Relaxed structures from a DFT study of a Si vacancy near the interface of HfO2/SiO2 on Si0.75Ge0.25(001) strained to Si

They can include metastable forms and reference structures, such as a clean host or a free molecule. Learned potentials proposed many of the starting structures, and made any amorphous part.

A periodic cell (Ge22H4Hf33O130Si99, charge +4), relaxed in r2SCAN:
288
Lattice="10.8885 0 0 0 10.8885 0 1.0626 -0.3853 38.1647" pbc="T T T"
O 2.934 2.588 0.226
Si 3.997 3.836 0.197
O 8.323 8.142 0.196
Si 9.472 9.285 0.162
Si 4.18 9.363 0.227
Si 1.526 1.761 0.271
Si 1.992 7.074 0.258
Si 7.597 1.812 0.37
Si 9.225 3.612 0.429
Si 7.217 6.979 0.37
Ge 2.567 10.716 1.327
Si 5.916 3.006 1.446
Si 0.234 8.139 1.48
Si 8.52 0.069 1.626
Si 3.062 5.503 1.614
Ge 5.616 8.162 1.643
Ge 8.321 5.384 1.706
Ge 0.084 2.762 1.793
Ge 6.925 9.731 2.939
Ge 1.647 4.146 2.999
Si 9.815 6.788 2.954
Si 1.498 9.48 3.04
Si 4.336 6.79 3.094
Si 9.768 1.295 3.171
Si 6.964 4.102 3.197
Ge 3.129 2.544 4.296
Ge 8.367 8.203 4.344
Si 5.494 0.173 4.39
Si 0.232 5.473 4.447
Si 2.938 8.178 4.391
Si 0.251 -0.033 4.493
Si 8.374 2.695 4.465
Si 5.646 5.476 4.525
Si 1.64 1.352 5.792
Si 6.956 1.377 5.771
Si 4.281 4.055 5.766
Si 9.752 4.09 5.796
Si 1.576 6.84 5.761
Si 7.041 6.838 5.821
Si 9.733 9.518 5.777
Si 4.282 9.568 5.775
Si 2.962 0.025 7.2
Ge 8.348 -0.008 7.152
Si 0.241 2.724 7.157
Ge 5.631 2.73 7.192
Ge 2.913 5.447 7.155
Si 8.415 5.476 7.176
Ge 11.069 8.142 7.178
Si 5.663 8.2 7.17
Si 9.747 1.365 8.517
Si 4.326 6.802 8.532
Si 4.297 1.365 8.6
Si 1.555 4.089 8.558
Ge 7.018 4.132 8.564
Si 9.725 6.795 8.603
Si 7.004 9.527 8.578
Ge 1.563 9.554 8.556
Si 11.028 -0.007 9.94
Si 2.954 2.783 9.929
Si 5.69 0.023 9.958
Ge 8.372 2.685 9.98
Si 11.104 5.443 9.956
Si 5.634 5.467 9.98
Ge 2.964 8.154 9.971
Si 8.364 8.174 9.96
Si 1.554 1.381 11.144
Si 9.711 4.111 11.289
Si 1.564 6.796 11.335
Si 6.989 6.826 11.308
Si 4.375 9.537 11.29
Si 7.002 1.332 11.416
Si 4.311 4.102 11.38
Si 9.69 9.531 11.37
Ge 2.948 0.086 12.57
Ge 11.063 2.645 12.609
Si 2.975 5.527 12.729
Si 11.091 8.162 12.705
Si 8.33 -0.044 12.826
Si 5.663 2.723 12.796
Ge 8.335 5.455 12.757
Ge 5.685 8.182 12.807
Ge 1.554 4.085 13.906
Si 1.639 9.561 13.898
Si 4.29 1.319 14.103
Si 9.762 1.292 14.079
Si 9.753 6.83 14.104
Si 6.98 4.082 14.195
Si 4.218 6.909 14.205
Ge 7.027 9.521 14.382
Si 2.625 2.506 15.291
Si 10.93 5.206 15.322
Si 0.536 0.145 15.366
Si 8.71 2.934 15.398
Si 3.243 8.759 15.424
Si 5.821 5.745 15.516
Si 5.058 10.429 15.47
O 1.549 1.365 15.72
Si 8.264 7.816 15.691
O 9.826 4.073 15.788
O 7.063 6.738 15.853
H 0.829 5.815 16.405
O 3.042 3.317 16.601
O 8.169 2.145 16.692
O 11.189 10.199 16.73
H 5.329 -0.024 16.866
O 5.074 5.432 16.902
O 2.453 8.615 16.854
O 8.906 8.059 17.15
Si 1.265 9.329 17.758
O 6.468 3.567 17.951
O 10.018 5.876 18.127
Si 7.827 2.708 18.205
Si 2.573 3.366 18.177
O 1.048 3.961 18.23
Si 5.308 4.642 18.315
Si 9.775 7.454 18.422
O 11.211 8.202 18.402
O 9.212 3.45 18.633
O 2.67 1.866 18.72
O 3.821 4.2 18.808
Si 10.484 4.472 18.848
O 1.967 10.254 18.853
O 7.357 1.518 19.145
O 5.969 5.557 19.45
Si 2.067 0.749 19.725
O 8.973 7.698 19.806
O 0.565 1.271 20.047
O 6.651 10.056 20.13
Si 7.51 0.528 20.423
O 10.714 4.748 20.392
O 9.12 0.279 20.516
O 2.945 0.56 21.042
Si 6.394 5.186 20.988
Si 10.364 1.031 21.205
O 7.834 4.512 21.21
Si 9.185 7.988 21.409
Hf 5.984 8.807 21.501
O 5.28 4.153 21.583
O 6.396 6.666 21.661
O 10.378 8.946 21.685
O 7.09 1.181 21.822
O 3.245 5.743 21.81
O 10.011 2.418 22.035
Hf 9.699 4.456 22.026
O 4.133 8.217 22.003
O 9.31 6.578 22.249
O 7.858 8.586 22.227
O 2.857 3.124 22.314
Si 3.884 4.355 22.35
O 1.538 7.685 22.291
O 10.992 0.266 22.485
Si 3.003 7.175 22.513
O 5.357 10.289 22.742
Hf 3.156 1.027 22.973
O 11.288 4.811 23.297
Hf 0.682 9.22 23.265
O 2.564 9.945 23.438
Hf 7.572 6.65 23.512
Hf 6.571 0.84 23.716
O 4.905 1.966 23.753
O 1.573 1.802 23.874
O 3.83 4.594 24.003
O 6.462 5.013 23.966
Hf 10.42 1.527 24.115
O 8.853 4.857 24.098
O 8.397 1.984 24.16
O 3.337 7.204 24.189
O 5.864 7.625 24.179
Hf 1.837 3.819 24.326
Hf 4.415 9.192 24.291
O 11.455 7.818 24.802
Hf 10.425 6.025 24.892
O 8.731 7.453 24.948
O 10.625 10.591 24.883
Hf 5.024 5.922 25.13
O 6.202 10.139 25.054
O 3.698 0.337 25.198
Hf 7.491 3.603 25.165
O 10.987 3.071 25.404
O 1.372 5.471 25.621
O 6.575 1.663 25.715
Hf 4.535 2.205 25.884
O 2.703 3.003 26.05
O 5.577 4.012 26.078
Hf 2.141 7.311 26.156
O 3.7 8.768 26.184
O 6.69 6.266 26.464
O 3.749 6.021 26.66
O 8.59 9.762 26.677
O 9.779 5.981 26.763
Hf 6.807 -0.26 26.918
Hf 8.285 7.582 26.938
Hf 10.506 10.416 26.931
O 1.436 0.773 27.003
O 1.26 9.111 27.015
Hf 3.001 10.473 27.045
O 7.981 3.748 27.06
O 9.908 1.449 27.177
Hf 0.919 2.712 27.296
O 4.669 0.884 27.508
O 6.492 8.791 27.708
Hf 6.491 4.91 28.032
O 1.915 6.886 28.22
O 9.959 7.93 28.177
O 7.25 1.117 28.353
O 10.373 3.9 28.361
Hf 8.857 2.486 28.517
O 2.224 3.778 28.476
O 4.885 3.648 28.592
Hf 3.356 5.464 28.631
O 8.006 6.157 28.697
Hf 9.938 5.845 28.89
O 5.203 6.371 28.999
O 2.75 9.702 29.002
O 10.602 10.323 29.023
Hf 0.819 8.504 29.114
Hf 5.579 1.87 29.337
O 0.908 1.855 29.508
Hf 5.761 8.304 29.527
O 7.272 3.454 29.555
O 5.383 10.447 29.793
O 3.721 1.49 30.07
Hf 2.343 2.952 30.343
O 11.044 6.936 30.282
O 9.25 1.87 30.432
O 2.89 5.108 30.537
O 7.376 8.181 30.518
Hf 3.584 10.338 30.644
Hf 10.879 0.481 30.719
O 9.51 4.656 30.892
O 4.387 8.443 31.04
O 0.922 9.356 31.032
O 5.842 2.478 31.397
Hf 7.909 3.225 31.523
O 1.934 0.852 31.761
O 1.039 3.684 31.805
Si 10.56 4.502 32.093
Si 7.694 8.404 32.079
O 3.485 3.374 32.235
O 7.067 4.909 32.243
Hf 11.142 7.857 32.249
O 9.871 0.073 32.428
O 2.372 7.207 32.424
O 9.152 7.856 32.395
O 7.429 9.954 32.444
Hf 2.491 5.18 32.578
Si 4.815 2.59 32.652
O 7.802 1.712 32.825
O 11.211 5.805 32.783
O 6.484 7.587 32.907
O 3.217 9.833 32.856
Si 8.394 0.235 33.041
Si 2.741 0.465 33.129
O 4.244 1.132 33.106
O 4.709 5.933 33.1
Hf 4.052 7.947 33.065
O 9.741 3.585 33.209
Si 6.356 5.936 33.222
O 5.425 3.313 34.003
O 11.22 8.69 34.088
O 1.911 0.769 34.462
O 2.417 5.183 34.579
O 8.257 0.028 34.682
O 7.164 5.845 34.661
Si 9.956 3.434 34.838
O 3.428 7.622 34.984
O 11.485 2.901 35.212
O 9.616 4.893 35.447
O 9.268 7.456 35.45
Si 1.925 1.978 35.524
O 3.47 2.528 35.546
O 8.798 2.491 35.452
Si 5.095 2.763 35.49
Si 10.775 8.115 35.496
Si 7.802 1.219 35.648
Si 8.477 6.051 35.58
Si 2.451 6.456 35.551
O 6.191 1.557 35.693
O 11.847 6.989 35.963
O 5.394 3.744 36.799
O 10.803 9.218 36.765
O 1.788 1.327 37.032
O 2.908 5.881 37.047
O 7.857 5.977 37.113
O 8.129 0.727 37.179
H 5.835 9.579 37.176
H 10.853 3.728 37.331
O 3.957 8.02 38.052

A periodic cell (Ge22H4Hf33O130Si99), relaxed in r2SCAN:
288
Lattice="10.8885 0 0 0 10.8885 0 1.0626 -0.3853 38.1647" pbc="T T T"
Si 3.972 3.898 0.17
O 8.4 8.028 0.184
Si 9.466 9.26 0.231
Si 4.171 9.429 0.225
Si 1.592 1.81 0.264
Si 2.013 7.134 0.322
Si 7.211 6.951 0.43
Si 7.383 1.734 0.478
Si 9.06 3.502 0.518
Ge 3.249 0.39 1.425
Si 5.371 2.454 1.5
Si 0.301 8.243 1.543
Si 3.088 5.54 1.65
Ge 5.602 8.191 1.645
Si 8.442 0.025 1.667
Ge 10.919 2.68 1.775
Ge 8.209 5.302 1.775
Si 9.803 6.78 2.939
Si 1.717 9.717 2.922
Ge 1.661 4.073 2.987
Ge 6.871 9.723 3.027
Si 6.736 3.898 3.089
Si 4.344 6.819 3.131
Si 9.727 1.251 3.198
Si 5.398 0.239 4.447
Ge 3.144 2.5 4.404
Si 8.282 2.673 4.426
Si 0.231 5.446 4.422
Ge 8.362 8.179 4.368
Si 2.934 8.253 4.364
Si 0.307 -0.03 4.46
Si 5.623 5.408 4.499
Si 1.566 6.86 5.716
Si 1.595 1.366 5.845
Si 6.942 1.353 5.802
Si 4.241 4.076 5.814
Si 9.704 4.075 5.756
Si 7.023 6.788 5.807
Si 9.766 9.515 5.751
Si 4.274 9.567 5.817
Ge 8.369 -0.02 7.141
Si 2.931 0.02 7.224
Ge 5.619 2.736 7.2
Si 11.076 2.736 7.164
Ge 2.884 5.489 7.16
Si 8.403 5.458 7.173
Ge 11.067 8.13 7.167
Si 5.657 8.172 7.167
Si 9.729 1.364 8.537
Si 4.283 1.366 8.607
Si 1.523 4.109 8.55
Ge 7.009 4.125 8.579
Si 4.309 6.81 8.553
Si 9.717 6.787 8.598
Ge 1.546 9.538 8.578
Si 7.014 9.513 8.561
Si 5.69 0.013 9.937
Si 11.021 -0.009 9.931
Si 2.933 2.792 9.909
Ge 8.358 2.688 9.974
Si 11.084 5.442 9.964
Si 5.624 5.467 9.965
Ge 2.955 8.156 9.978
Si 8.358 8.169 9.955
Si 1.543 1.389 11.142
Si 9.698 4.104 11.304
Si 1.552 6.793 11.346
Si 6.978 6.825 11.307
Si 4.37 9.551 11.297
Si 6.993 1.327 11.409
Si 4.298 4.106 11.37
Si 9.683 9.533 11.37
Ge 2.953 0.099 12.516
Ge 11.052 2.649 12.564
Si 2.967 5.52 12.722
Ge 8.324 5.464 12.71
Si 11.088 8.171 12.697
Si 8.325 -0.036 12.818
Si 5.65 2.718 12.772
Ge 5.676 8.186 12.767
Ge 1.556 4.06 13.906
Si 1.639 9.588 13.887
Si 4.279 1.319 14.091
Si 9.761 1.308 14.08
Si 9.735 6.838 14.092
Si 6.973 4.088 14.174
Si 4.228 6.901 14.199
Ge 7.026 9.514 14.372
Si 2.633 2.488 15.248
Si 10.909 5.201 15.249
Si 0.538 0.165 15.315
Si 8.701 2.956 15.334
Si 3.248 8.757 15.367
Si 5.043 10.406 15.418
Si 5.829 5.745 15.46
Si 8.243 7.819 15.64
O 1.561 1.363 15.763
O 9.805 4.091 15.815
O 7.056 6.733 15.901
H 0.789 5.812 16.354
O 3.067 3.291 16.591
O 8.166 2.18 16.671
O 11.176 10.228 16.717
H 5.277 -0.048 16.826
O 2.461 8.631 16.836
O 5.101 5.398 16.879
O 8.89 8.062 17.135
Si 1.263 9.347 17.691
Si 2.59 3.366 18.134
O 6.469 3.544 18.055
Si 7.851 2.705 18.169
O 1.063 3.958 18.24
O 10.024 5.892 18.168
Si 5.306 4.644 18.285
Si 9.778 7.481 18.372
O 11.21 8.233 18.393
O 9.222 3.45 18.664
O 2.683 1.886 18.753
O 3.821 4.208 18.807
Si 10.498 4.473 18.815
O 1.951 10.25 18.844
O 7.438 1.489 19.125
O 5.943 5.572 19.452
Si 2.059 0.742 19.689
O 8.993 7.723 19.799
O 0.559 1.268 20.05
O 6.661 10.059 20.142
Si 7.525 0.535 20.413
O 10.727 4.722 20.386
O 9.121 0.247 20.597
O 2.92 0.553 21.038
Si 6.384 5.181 20.964
Si 10.383 1.023 21.215
O 7.828 4.522 21.233
Si 9.191 7.981 21.391
Hf 5.994 8.789 21.473
O 5.281 4.147 21.592
O 6.382 6.652 21.669
O 10.363 8.944 21.744
O 7.069 1.202 21.804
O 3.246 5.745 21.82
Hf 9.711 4.454 21.99
O 4.142 8.218 22.038
O 10.024 2.407 22.06
O 9.319 6.571 22.244
O 7.852 8.564 22.219
O 2.849 3.127 22.321
Si 3.884 4.352 22.347
O 1.543 7.683 22.309
O 11.037 0.27 22.495
Si 3.007 7.172 22.527
O 5.384 10.267 22.734
Hf 3.144 1.02 22.946
O 11.288 4.804 23.303
Hf 0.688 9.223 23.283
O 2.579 9.941 23.448
Hf 7.577 6.628 23.495
Hf 6.574 0.838 23.692
O 4.899 1.948 23.738
O 1.586 1.801 23.891
O 3.835 4.587 24.005
O 6.464 4.999 23.972
Hf 10.43 1.528 24.116
O 8.855 4.854 24.109
O 8.404 1.969 24.161
O 3.341 7.194 24.203
O 5.873 7.606 24.196
Hf 1.84 3.817 24.329
Hf 4.432 9.182 24.283
O 11.459 7.818 24.818
Hf 10.427 6.023 24.89
O 8.728 7.444 24.944
O 10.631 10.589 24.888
O 6.216 10.135 25.048
Hf 5.032 5.912 25.138
O 3.712 0.325 25.21
Hf 7.497 3.595 25.163
O 10.996 3.063 25.413
O 1.377 5.469 25.623
O 6.576 1.66 25.7
Hf 4.537 2.189 25.872
O 2.712 3 26.056
O 5.583 4.001 26.082
Hf 2.152 7.305 26.168
O 3.711 8.761 26.187
O 6.696 6.263 26.472
O 3.756 6.012 26.666
O 8.6 9.759 26.678
O 9.79 5.988 26.764
Hf 6.815 -0.257 26.911
Hf 8.296 7.575 26.939
Hf 10.519 10.409 26.942
O 1.451 0.764 26.999
O 1.276 9.107 27.025
O 7.993 3.748 27.053
Hf 3.015 10.463 27.057
O 9.921 1.442 27.183
Hf 0.937 2.705 27.313
O 4.686 0.879 27.502
O 6.493 8.801 27.707
Hf 6.506 4.907 28.039
O 1.94 6.892 28.23
O 9.968 7.933 28.181
O 7.264 1.125 28.339
O 10.386 3.906 28.353
Hf 8.874 2.487 28.524
O 2.237 3.783 28.476
O 4.901 3.661 28.601
Hf 3.374 5.461 28.654
O 8.019 6.16 28.697
Hf 9.952 5.845 28.908
O 5.221 6.376 29
O 2.764 9.714 29.021
O 10.615 10.323 29.023
Hf 0.827 8.499 29.137
Hf 5.594 1.876 29.345
O 0.917 1.862 29.489
O 7.297 3.465 29.549
Hf 5.764 8.311 29.535
O 5.412 10.473 29.801
O 3.726 1.503 30.039
O 11.063 6.924 30.275
O 9.274 1.876 30.42
Hf 2.347 2.959 30.356
O 2.901 5.099 30.543
O 7.378 8.166 30.513
Hf 10.893 0.481 30.727
Hf 3.614 10.357 30.663
O 9.533 4.661 30.89
O 4.402 8.46 31.035
O 0.901 9.349 31.043
O 5.844 2.5 31.373
Hf 7.922 3.239 31.54
O 1.94 0.85 31.728
O 1.045 3.677 31.812
Si 10.567 4.497 32.112
Si 7.702 8.386 32.08
O 3.49 3.365 32.231
O 7.068 4.923 32.225
Hf 11.155 7.862 32.305
O 9.872 0.078 32.412
O 2.385 7.199 32.414
O 9.162 7.832 32.361
O 7.448 9.941 32.42
Si 4.826 2.581 32.647
Hf 2.505 5.172 32.627
O 7.796 1.692 32.761
O 11.227 5.802 32.786
O 3.192 9.823 32.833
O 6.492 7.582 32.907
Si 8.393 0.229 33.042
O 4.257 1.091 33.001
Si 2.736 0.464 33.117
O 4.715 5.933 33.095
Hf 4.05 7.944 33.1
O 9.735 3.583 33.207
Si 6.365 5.928 33.242
O 5.454 3.289 33.974
O 11.176 8.708 34.102
O 1.895 0.777 34.419
O 2.449 5.208 34.593
O 8.243 0.026 34.66
O 7.167 5.827 34.661
Si 9.96 3.417 34.867
O 3.414 7.633 34.964
O 11.5 2.891 35.187
O 3.488 2.503 35.427
O 8.783 2.463 35.395
O 9.607 4.886 35.431
O 9.246 7.445 35.409
Si 1.942 1.952 35.545
Si 5.114 2.769 35.495
Si 10.739 8.124 35.535
Si 8.467 6.042 35.625
Si 2.449 6.471 35.605
Si 7.802 1.193 35.684
O 6.189 1.534 35.655
O 11.822 6.977 35.895
O 5.444 3.774 36.737
O 10.769 9.193 36.793
O 1.833 1.245 36.997
O 2.897 5.945 37.08
O 7.849 5.983 37.128
H 5.908 9.421 37.117
O 8.15 0.682 37.167
H 10.597 3.524 37.345
O 3.633 2.695 38.145
O 3.987 8.041 38.053

A periodic cell (Ge22H4Hf33O130Si99, charge +1, net moment 1 μB), relaxed in r2SCAN:
288
Lattice="10.8885 0 0 0 10.8885 0 1.0626 -0.3853 38.1647" pbc="T T T"
Si 1.457 1.73 0.117
O 2.855 2.572 0.097
H 1.812 0.291 0.197
Si 3.989 3.765 0.216
O 8.245 8.124 0.205
Si 9.436 9.238 0.247
O 2.913 8.782 0.306
Si 7.503 1.768 0.431
Si 7.065 7.031 0.402
Si 2.102 7.317 0.363
Si 9.128 3.547 0.463
Si 8.485 0.013 1.65
Si 5.658 2.66 1.566
Si 3.072 5.51 1.586
Si 0.198 8.059 1.553
Si 3.477 9.638 1.637
Ge 0.069 2.687 1.741
Ge 8.191 5.343 1.71
Ge 5.489 8.216 1.817
Ge 4.288 1 2.682
Ge 1.594 4.131 2.938
Si 9.793 6.641 2.945
Ge 7.106 9.505 3.05
Si 6.915 3.928 3.123
Si 1.598 9.272 3.061
Si 9.819 1.188 3.156
Si 4.374 6.617 3.185
Ge 2.95 2.518 4.212
Si 8.374 2.571 4.422
Si 0.206 5.347 4.423
Ge 8.463 8.013 4.387
Si 0.335 10.723 4.446
Si 5.632 10.78 4.397
Si 2.92 7.942 4.492
Si 5.687 5.276 4.554
Si 6.992 1.232 5.749
Si 4.266 3.877 5.732
Si 1.626 1.253 5.781
Si 9.746 3.954 5.779
Si 1.552 6.634 5.821
Si 7.064 6.687 5.83
Si 4.305 9.389 5.782
Si 9.815 9.386 5.764
Ge 8.388 10.744 7.125
Si 0.234 2.595 7.156
Ge 5.633 2.566 7.159
Ge 2.93 5.255 7.169
Si 8.435 5.339 7.181
Ge 0.209 8.006 7.203
Si 5.68 8.047 7.18
Si 2.99 10.8 7.159
Si 9.757 1.231 8.512
Ge 7.014 3.989 8.535
Si 4.332 6.653 8.525
Ge 1.6 9.439 8.541
Si 4.313 1.226 8.594
Si 1.557 3.938 8.576
Si 9.738 6.667 8.615
Si 7.037 9.395 8.56
Si 2.97 2.641 9.928
Si 5.719 10.78 9.94
Si 11.056 10.757 9.918
Ge 8.379 2.565 9.951
Si 5.651 5.332 9.958
Si 11.12 5.316 9.961
Ge 2.99 8.033 9.95
Si 8.38 8.052 9.961
Si 1.571 1.252 11.148
Si 9.717 3.986 11.283
Si 1.584 6.684 11.327
Si 6.998 6.702 11.294
Si 4.396 9.424 11.281
Si 7.021 1.217 11.4
Si 4.328 3.981 11.368
Si 9.715 9.418 11.359
Ge 2.98 -0.034 12.534
Ge 11.074 2.532 12.562
Ge 8.35 5.348 12.712
Si 3 5.417 12.71
Si 11.121 8.059 12.69
Si 5.685 2.609 12.776
Ge 5.7 8.069 12.764
Si 8.358 10.744 12.807
Ge 1.576 3.964 13.878
Si 1.658 9.47 13.898
Si 4.306 1.214 14.088
Si 9.78 1.202 14.077
Si 9.762 6.733 14.077
Si 6.995 3.987 14.178
Si 4.244 6.807 14.192
Ge 7.048 9.41 14.35
Si 2.657 2.407 15.243
Si 10.944 5.105 15.244
Si 0.563 0.07 15.32
Si 8.73 2.859 15.342
Si 3.272 8.665 15.39
Si 5.079 10.31 15.422
Si 5.85 5.662 15.461
Si 8.277 7.728 15.633
O 1.587 1.274 15.735
O 9.844 3.991 15.792
O 7.094 6.636 15.88
H 0.834 5.718 16.339
O 3.071 3.235 16.568
O 8.2 2.1 16.68
O 11.21 10.15 16.722
H 5.337 -0.15 16.825
O 5.092 5.362 16.866
O 2.502 8.571 16.861
O 8.925 8.004 17.11
Si 1.296 9.283 17.718
O 6.518 3.547 17.984
Si 2.609 3.311 18.124
O 10.038 5.838 18.133
Si 7.873 2.676 18.165
O 1.089 3.916 18.233
Si 5.329 4.606 18.274
Si 9.8 7.426 18.366
O 11.24 8.161 18.39
O 2.694 1.822 18.712
O 9.252 3.403 18.651
O 3.852 4.139 18.787
Si 10.522 4.434 18.813
O 1.962 10.201 18.865
O 7.402 1.492 19.126
O 5.954 5.542 19.432
Si 2.068 0.71 19.692
O 9.009 7.692 19.777
O 0.571 1.254 20.033
O 6.661 10.06 20.134
Si 7.525 0.533 20.41
O 10.743 4.718 20.372
O 9.126 0.265 20.561
O 2.929 0.555 21.039
Si 6.392 5.189 20.957
Si 10.384 1.035 21.197
O 7.838 4.535 21.219
Si 9.208 7.991 21.368
Hf 5.993 8.806 21.483
O 5.288 4.162 21.589
O 6.388 6.67 21.639
O 10.381 8.962 21.695
O 7.086 1.206 21.799
O 3.257 5.766 21.812
O 10.029 2.425 22.032
Hf 9.719 4.47 21.984
O 4.133 8.244 22
O 9.335 6.588 22.228
O 7.871 8.576 22.193
O 2.854 3.15 22.31
Si 3.891 4.373 22.344
O 1.542 7.699 22.3
O 11.026 0.288 22.485
Si 3.01 7.197 22.511
O 5.38 10.3 22.727
Hf 3.149 1.05 22.948
O 11.292 4.833 23.287
Hf 0.687 9.247 23.261
O 2.575 9.964 23.439
Hf 7.586 6.662 23.474
Hf 6.576 0.871 23.687
O 4.908 1.99 23.72
O 1.583 1.833 23.877
O 3.839 4.612 24.001
O 6.465 5.041 23.957
Hf 10.43 1.561 24.104
O 8.405 2.012 24.144
O 8.859 4.89 24.093
O 3.35 7.229 24.187
O 5.876 7.653 24.15
Hf 1.838 3.85 24.319
Hf 4.43 9.219 24.274
O 11.461 7.857 24.804
Hf 10.432 6.063 24.872
O 8.732 7.49 24.916
O 10.627 10.625 24.876
O 6.207 10.18 25.044
Hf 7.499 3.638 25.146
Hf 5.031 5.959 25.12
O 3.704 0.379 25.179
O 10.996 3.104 25.398
O 1.38 5.511 25.608
O 6.578 1.708 25.688
Hf 4.538 2.249 25.849
O 2.71 3.046 26.05
O 5.586 4.053 26.069
Hf 2.15 7.351 26.16
O 3.706 8.81 26.172
O 6.691 6.329 26.446
O 3.76 6.064 26.658
O 9.793 6.05 26.745
O 8.593 9.818 26.66
Hf 6.812 -0.191 26.902
Hf 8.299 7.635 26.91
Hf 10.513 10.464 26.929
O 1.44 0.821 26.98
O 7.994 3.813 27.034
O 1.273 9.163 27.005
Hf 3.005 10.524 27.024
O 9.913 1.499 27.172
Hf 0.937 2.765 27.305
O 4.674 0.949 27.48
O 6.488 8.859 27.678
Hf 6.506 4.977 28.015
O 1.935 6.95 28.221
O 9.973 8.001 28.157
O 7.259 1.198 28.326
O 10.385 3.974 28.332
Hf 8.872 2.557 28.504
O 2.234 3.852 28.474
O 4.898 3.742 28.588
Hf 3.378 5.524 28.651
O 8.022 6.231 28.667
Hf 9.954 5.916 28.888
O 5.226 6.446 28.988
O 2.749 9.792 28.991
O 10.609 10.389 29.012
Hf 0.826 8.57 29.122
Hf 5.594 1.959 29.328
O 0.913 1.933 29.469
O 7.292 3.536 29.53
Hf 5.775 8.38 29.502
O 5.412 10.55 29.767
O 3.73 1.59 30.028
O 11.056 7.005 30.271
O 9.271 1.957 30.409
Hf 2.334 3.032 30.356
O 2.901 5.167 30.547
O 7.397 8.249 30.475
Hf 3.61 10.444 30.615
Hf 10.886 0.557 30.706
O 9.529 4.761 30.846
O 4.389 8.538 30.978
O 0.9 9.431 31.031
O 5.835 2.596 31.367
Hf 7.917 3.319 31.52
O 1.938 0.953 31.697
O 1.023 3.76 31.804
Si 7.707 8.475 32.042
Si 10.553 4.597 32.075
O 3.471 3.445 32.249
O 7.061 5.009 32.198
Hf 11.155 7.945 32.289
O 9.874 0.156 32.403
O 2.379 7.278 32.381
O 9.161 7.924 32.36
O 7.444 10.029 32.378
Si 4.823 2.675 32.645
Hf 2.496 5.259 32.629
O 7.79 1.772 32.75
O 11.22 5.881 32.79
O 3.193 9.922 32.772
O 6.482 7.674 32.855
Si 8.39 0.307 33.016
O 4.26 1.186 33.012
Hf 4.062 8.043 33.017
Si 2.739 0.558 33.079
O 9.662 3.703 33.149
O 4.709 6.027 33.06
Si 6.355 6.023 33.2
O 5.448 3.379 33.983
O 11.196 8.746 34.117
O 1.884 0.885 34.375
O 8.233 0.084 34.635
O 2.533 5.357 34.612
O 7.145 5.94 34.628
Si 9.91 3.515 34.795
O 3.422 7.843 34.892
O 11.48 3.06 35.023
Si 1.892 2.121 35.43
O 8.79 2.517 35.365
O 3.46 2.611 35.417
O 9.548 4.952 35.423
O 9.268 7.498 35.438
Si 5.095 2.82 35.486
Si 10.772 8.153 35.546
O 6.184 1.595 35.627
Si 8.431 6.125 35.606
Si 2.538 6.656 35.575
Si 7.795 1.254 35.652
O 11.882 7.033 35.93
O 5.378 3.753 36.798
O 10.793 9.194 36.834
O 1.65 1.556 36.912
O 3.164 6.301 37.04
O 8.135 0.751 37.147
O 7.771 6.055 37.098
H 10.704 3.597 37.314
